DFT results

HCOOH(a) → HCO(a) + OH(a) on Mo(110) precovered with 2.7 × 10¹⁴ CH₂CHCH₂/cm², slab area 1.12 × 10⁻¹⁴ cm² per cell
functional: r2SCAN+rVV10//rev-vdW-DF2
remark: the same calculation in rev-vdW-DF2 missed its lab check on clean surfaces' barriers; any barrier to entering the layer is left out
E_a,app (from the gas-phase reactant): -1.43 eV

elementary step CH₃OH* → CH₃O* + H* on C₂H₅-covered Ru(101̄5) with 5.9 preadsorbed C₂H₅ per nm², slab area 1.35 × 10⁻¹⁴ cm² per cell
functional: r2SCAN+rVV10//rev-vdW-DF2
remark: the same calculation in rev-vdW-DF2 missed its lab check on clean surfaces' barriers; the layer has a lower arrangement that the search missed; the search may have missed a lower arrangement of the layer; any barrier to entering the layer is left out
E_a,app (from the gas-phase reactant): -0.03 eV